Calculated properties

Within DFT (r2SCAN), cubic ordered VW0.5Mo0.5 (Fm-3m) is found to have an average volume per atom of 14.3 Å3/atom. Within r2SCAN+rVV10, cubic Zn3BeSe4 (P-43m) is found to have an average volume per atom of 21.0 Å3/atom.